Within r2SCAN, ordered ScSe0.2S0.8 (Immm) is found to have a mean Bader basin volume (Sc) of 10.9 Å³, a mean Bader basin volume (Se) of 27.6 Å³ and a mean Bader basin volume (S) of 25.0 Å³.
BiSrO2Br (Cmcm) was studied in r2SCAN, where its mean Bader basin volume (Sr) equals 18.3 Å³, its mean Bader basin volume (Bi) equals 21.5 Å³, its mean Bader basin volume (O) equals 14.7 Å³ and its mean Bader basin volume (Br) equals 37.2 Å³.
UHSe2 (R3m) was studied in r²SCAN+rVV10, where its mean Bader basin volume (U) equals 17.8 Å³, its mean Bader basin volume (H) equals 5.5 Å³ and its mean Bader basin volume (Se) equals 29.8 Å³.
C10H8I2N2Pd (C2/c) was studied in r²SCAN+rVV10, where its mean Bader basin volume (N) equals 11.8 Å³, its mean Bader basin volume (H) equals 6.3 Å³, its mean Bader basin volume (Pd) equals 19.2 Å³, its mean Bader basin volume (C) equals 10.2 Å³ and its mean Bader basin volume (I) equals 46.7 Å³.
Within r2SCAN, Zr2MnNa2S6 (C2/m) is found to have a mean Bader basin volume (Na) of 9.3 Å³, a mean Bader basin volume (Mn) of 11.6 Å³, a mean Bader basin volume (Zr) of 12.3 Å³ and a mean Bader basin volume (S) of 30.7 Å³.
NiFe3La2 (R-3m) was studied in r2SCAN, where its mean Bader basin volume (La) equals 20.8 Å³, its mean Bader basin volume (Ni) equals 16.9 Å³ and its mean Bader basin volume (Fe) equals 16.1 Å³.
Within r2SCAN, Au8Si (I4/mmm) is found to have a mean Bader basin volume (Au) of 17.7 Å³ and a mean Bader basin volume (Si) of 13.9 Å³.
Within r2SCAN, Ir2RhFe2Y2B4 (Fmmm) is found to have a mean Bader basin volume (Y) of 14.8 Å³, a mean Bader basin volume (Fe) of 12.4 Å³, a mean Bader basin volume (Rh) of 18.9 Å³, a mean Bader basin volume (Ir) of 19.1 Å³ and a mean Bader basin volume (B) of 9.0 Å³.
Ag3SrGe (I4mm) was studied in r2SCAN, where its mean Bader basin volume (Sr) equals 20.1 Å³, its mean Bader basin volume (Ag) equals 23.6 Å³ and its mean Bader basin volume (Ge) equals 22.2 Å³.
SnAu2Y2 (P4/mbm) was studied in r2SCAN, where its mean Bader basin volume (Y) equals 15.5 Å³, its mean Bader basin volume (Au) equals 28.0 Å³ and its mean Bader basin volume (Sn) equals 30.2 Å³.
ScZr2Ir3 (P4/mmm) was studied in r2SCAN, where its mean Bader basin volume (Sc) equals 9.8 Å³, its mean Bader basin volume (Zr) equals 12.4 Å³ and its mean Bader basin volume (Ir) equals 23.4 Å³.
RhPtCu (P3m1) was studied in r2SCAN, where its mean Bader basin volume (Rh) equals 14.0 Å³, its mean Bader basin volume (Pt) equals 16.1 Å³ and its mean Bader basin volume (Cu) equals 11.1 Å³.